rhombohedral ScRh4In3 (R-3m, #166) by GGA-PBEsol (remark: without LO-TO splitting) => ω_max(Γ) 236 cm-1
rhombohedral ScLuO3 (R-3c, #167) by SCAN => hole conductivity effective mass (directional harmonic mean) 0.845 m₀
PdNi5Te6Se2 (R3m), +2% biaxial strain in the (0001) plane by SevenNet-0 (machine-learned potential) => strain energy 3.190 meV atom⁻¹, mean biaxial stress (tension positive) 1.247 GPa
rhombohedral Sb4S3 (R-3m, #166) by SevenNet-l3i5 (machine-learned potential) (remark: doubtful: it includes the strain energy of another functional's geometry) => ΔEf -0.14 eV/atom
Zr4Mo7Ge6 (Im-3m) by GGA-PBEsol => ΔEf -0.27 eV/atom
hexagonal Sr3Ca3As4N2 (P-62m, #189) by r²SCAN => calculated direct band gap 1.190 eV
MnPd6In (P4/mmm) by GGA-PBEsol => mean atomic volume 14.9 Å3/atom
rhombohedral Ge3Bi2Te6 (R-3m, #166) by r2SCAN+rVV10 => a 4.285 Å, length of lattice vector c 62.91 Å, volumetric mass density 6.981 g/cm3, average nearest-neighbor distance 3.000 Å, shortest Te–X distance (X in the first shell) 2.969 Å, longest Te bond length in the first coordination shell 3.267 Å [measured: a = 4.268 Å (trigonal), density 7.111 g/cm³ (trigonal, calculated from lattice parameters)]
cubic CaLaIn4 (F-43m, #216) by GGA-PBEsol => ΔEf -0.45 eV/atom
AgCd2AlSe4 (Cm) by MN12-SX => calculated bandgap energy 1.23 eV
GdYO4 (Cm), on the lattice of LuYO4 by DD-RSH-CAM => calculated bandgap energy 7.04 eV
TiNi6Si (P4/mmm) by PET-OMat-S (machine-learned potential) => mean atomic volume 11.2 Å3/atom